Calculated properties

Calculations on MgNa2SnS4 (P-42m, tetragonal) (same cell size and shape as MgAg2SnS4) with evGW@r2SCAN yield a computed VBM–CBM gap of 4.4 eV.